First-principles data

According to r2SCAN, Ga3LaCaS7 (space group No. 4) has a maximum phonon wavenumber of 437 cm-1, a highest zone-centre LO frequency of 432 cm-1, an average phonon frequency of 207 cm-1, a T_D derived from the average phonon frequency of 397 K, a max. phononic bandgap width of 38 cm-1 and an E_ZPE of 38.5 meV per atom.
According to HSE06 + spin-orbit coupling, free holes in cubic barium disilicide has a thermoelectric power (TEP) at 900 K with doping of 1e+18 per cubic centimetre of 157 uV/K, a thermoelectric power (TEP) at 900 K with doping of 1e+19 per cubic centimetre of 187 uV/K, a thermoelectric power (TEP) at 900 K with doping of 1e+20 per cubic centimetre of 211 uV/K and a thermoelectric power (TEP) at 900 K with doping of 1e+21 per cubic centimetre of 63 uV/K.
According to r2SCAN, ZrTa3C4 (space group Pm-3m) has a Drude plasma frequency of 7.3 eV, a Fermi velocity v_F (rms) of 0.91 ×10⁶ m/s, an Allen–Dynes logarithmically averaged phonon energy of 21 meV, a λ-weighted rms phonon frequency √⟨ω²⟩ of 38 meV, a λ⟨(ħω)²⟩ of 1200 meV² and an energy below which phonons contribute 50% of the EPC constant λ of 16 meV.
At the r²SCAN and r²SCAN+rVV10 level, potassium tetrabromoindate (KInBr4) (space group No. 52) shows an electronic part of the relative permittivity (ε_el) of 3.04, a phonon contribution to the static permittivity of 2.46, a refractive index n of 1.74, a linear birefringence of 0.015, a below-gap reflectance of 0.074 and an electronic polarizability α_e of 20.0 Å³ per formula unit.
At the r²SCAN+rVV10 level, Zr2TiS6 (space group C2/m) shows a vibrational contribution to the free energy at 50 K of 41 meV per atom, a vibrational contribution to the free energy at 100 K of 38 meV per atom, a vibrational contribution to the free energy at 200 K of 24 meV per atom, a vibrational contribution to the free energy at 298 K of -1 meV per atom, a vibrational contribution to the free energy at 600 K of -116 meV per atom and a vibrational contribution to the free energy at 1000 K of -328 meV per atom.
At the r2SCAN level, Li3KB4O8 (space group No. 148) (at T = 600 K) shows a κ_ph of 1.5 W/m-K, a lattice thermal conductivity κ_l in the absence of isotopic disorder of 1.5 W/m-K, a lattice thermal conductivity of a polycrystal with 100 nm grains of 1.4 W/m-K, a phonon thermal diffusivity of 0.44 mm²/s, a C_V of 3.41 MJ/(m³ K) and a heat-capacity-weighted anharmonic phonon linewidth as a percentage of frequency of 6.8.
At the HSE06 + spin-orbit coupling level, conduction electrons in lanarkite-type Pb2O5Se shows a max. power factor/τ (T = 300 K) of 5.7 ×10¹⁰ W/(m K² s), a max. power factor/τ (T = 600 K) of 14 ×10¹⁰ W/(m K² s) and a max. power factor/τ (T = 900 K) of 25 ×10¹⁰ W/(m K² s).
At the r²SCAN + spin-orbit coupling level, orthorhombic dicalcium germanide (remark: The undoped crystal's own electrons and holes change the coefficient by 10 μV/K or more up to 10¹⁸ per cm³ at 600 K and up to 10¹⁹ at 900 K, and the second set's often at heavier doping and lower temperature too. Those values, of which some even have their sign reversed, hang on the gap, and on giving electrons and holes the same relaxation time. r2SCAN usually makes a gap too narrow. HSE06 gives these bands a gap of 0.74 eV) shows a thermoelectric power of the undoped crystal at 300 K with density-of-states scattering of -672 uV/K, a thermoelectric power of the undoped crystal at 600 K with density-of-states scattering of -373 uV/K and a thermoelectric power of the undoped crystal at 900 K with density-of-states scattering of -250 uV/K.